Computed values

Compound  Space group  System  Method  Remark  Result  experiment
B1 ZnO(110) slab  -  13.8 Å film  DFT (PBE)  -  E_vac − EF 5.14 eV  ZnO (P63mc): work function 4.3 eV (approximate, electron transport layer)
LiAgCO3  P2_1, no. 4  -  DFT (PBE)  doubtful: it includes the strain energy of another functional's geometry  enthalpy of mixing ΔH_mix from the P21/m end members Ag2CO3 and Li2CO3 10.83 meV atom⁻¹  -
LiCu3Al4O8  C2, no. 5  Pb substituting for Al (Pb_Al) (site 1 of 3), 1 in 8  r2SCAN meta-GGA  doubtful: it includes the strain energy of another functional's geometry  substitution energy E_sub 5.59 eV  -
Cs2IBr  P4/mmm  -  PBE+D4  -  calculated E_gap 4.05 eV  -
VP  -  (10-10) film, about 8 Å thick, with As for the outermost P  DFT (PBE)  -  D(E) averaged from about 0.2 eV below to about 0.2 eV above EF 0.820 states/eV per atom; spin polarization around the Fermi energy 2.57 %; highest spin magnetic moment among all atomic sites 0.777 μ_B  -
Hf4CN3  Pm-3m, no. 221  -  PW91  -  D(E) averaged from about 0.4 eV below to about 0.4 eV above EF 0.250 states/eV per atom  -
TaSiC2(10-10) slab  P6_3mc, no. 186  8.3 Å film  DFT (PBE)  doubtful  D(E) averaged from about 0.2 eV below to about 0.2 eV above EF 0.193 states/eV per atom  -
Ga2AlAsSb2  Cm, no. 8  neutral As-on-Sb antisite (As_Sb) (site 1 of 4), 36-atom cell  PBE0  -  calculated largest Eg near the Fermi energy 1.534 eV; calculated E_LUMO − E_HOMO 1.534 eV  -
Zr2CS MAX phase  -  N substituting for S (N_S), 25% N  DFT-LDA  doubtful: the average over energy may be far from the value at the Fermi level itself, and can even change the other way  D(E) averaged from about 0.4 eV below to about 0.4 eV above EF 0.236 states/eV per atom  -
BiSbS3  Cm, no. 8  -  r2SCAN+D3(BJ)  -  average layer spacing d_avg 9.225 Å  -
Pd3P2S8  P-3m1, no. 164  freestanding sheet, 2 layers  DFT-LDA  -  calculated lowest direct bandgap 1.669 eV  -
CdSn3O4  Amm2, no. 38  freestanding sheet, 2 layers  r2SCAN meta-GGA  doubtful  E_vac − E_CBM 4.51 eV  -
HfSiC2  Cm, no. 8  Nb substituting for Hf (Nb_Hf) (site 1 of 2), under -1.5% of biaxial strain in the (11-20) plane (on the ordered crystal's own axes), 1 in 8  DFT (PBE)  -  calculated largest Eg near the Fermi energy 0.695 eV; calculated E_LUMO − E_HOMO 0.000 eV  -
T′-phase La2CuO4(100) slab  -  7.9 Å film  optB88-vdW  -  calculated E_gap 0.00 eV  -
ordered TiSi0.5Ge0.5(010) slab  C2/m, no. 12  5.5 Å film  r2SCAN meta-GGA  -  D(E) averaged from about 0.2 eV below to about 0.2 eV above EF 0.815 states/eV per atom  -
HfSn2GeO8  Immm, no. 71  neutral Sn monovacancy (V_Sn), 24-atom cell  DFT (PBEsol)  -  average outward displacement of the defect's nearest neighbors 0.163 Å; largest host-atom relaxation distance 0.559 Å  -